Calculated properties

- melt-quenched amorphous La22.9Zr15.3O55.6N6.2: r2SCAN+rVV10 (remark: a learned potential made the glass; this method failed its lab check; its conductivities tend to be low) Allen-Feldman thermal conductivity at 100 K 0.421 W/(m K), Allen-Feldman thermal conductivity at 150 K 0.567 W/(m K), Allen-Feldman thermal conductivity at 200 K 0.666 W/(m K), Allen-Feldman thermal conductivity at 250 K 0.732 W/(m K), Allen-Feldman thermal conductivity at 400 K 0.828 W/(m K), Allen-Feldman thermal conductivity at 500 K 0.856 W/(m K)
- melt-quenched amorphous Na22.6O55.4Si22: r2SCAN+rVV10 (remark: a learned potential made the glass; this method failed its lab check; its conductivities tend to be low) Allen-Feldman thermal conductivity at 600 K 0.833 W/(m K)
- melt-quenched amorphous germanium-tellurium-sulfur (47 at.% Ge, 24 at.% Te and 29 at.% S): r2SCAN+rVV10 (remark: a learned potential made the glass; this method failed its lab check; its conductivities tend to be low) Allen-Feldman thermal conductivity at 100 K 0.166 W/(m K), Allen-Feldman thermal conductivity at 150 K 0.178 W/(m K), Allen-Feldman thermal conductivity at 200 K 0.183 W/(m K), Allen-Feldman thermal conductivity at 250 K 0.186 W/(m K), Allen-Feldman thermal conductivity at 400 K 0.189 W/(m K), Allen-Feldman thermal conductivity at 500 K 0.190 W/(m K)
- melt-quenched amorphous (Ge0.7Zr0.3)O2: r2SCAN+rVV10 (remark: a learned potential made the glass; this method failed its lab check; its conductivities tend to be low) Allen-Feldman thermal conductivity at 600 K 0.799 W/(m K)